DFT results

PbNiIO6 (P312, No. 149) | HSE06 | electronic part of the relative permittivity (ε_el) 4.80 | minimum optical phonon frequency at q = 0 78 cm-1 | frequency of the highest optical mode at the Γ point (LO–TO splitting included) 738 cm-1